DFT results

With r2SCAN+rVV10, we obtain for the reaction O-H* + MoF6 → O-MoF5* + HF at a full inhibitor layer of (dimethylamino)trimethylsilane (bound by SiMe3(NMe2) + H* → SiC3H9* + C2H7N; 2.8 per nm²), less one molecule per cell, on a-SiO2 with a surface OH coverage of 4.1 per nm² (1.45 nm² cell) (remark: one patch of a glass that a learned potential made; the slab has a lower form) a H–F distance of the forming or breaking bond in the activated complex of 1.12 Å, a Mo–O distance of the forming or breaking bond in the activated complex of 2.06 Å, an O–H distance of the forming or breaking bond in the activated complex of 1.26 Å and a Mo–F distance of the forming or breaking bond in the activated complex of 2.17 Å.